DFT results

r²SCAN gives ThCr2Si2-type ScCo2Si2 a modulus of rigidity of 106 GPa and a Young's modulus of 263 GPa.
r²SCAN gives Lu3YN4 (space group P6_3/mmc) a modulus of rigidity of 63 GPa and a Young's modulus of 165 GPa.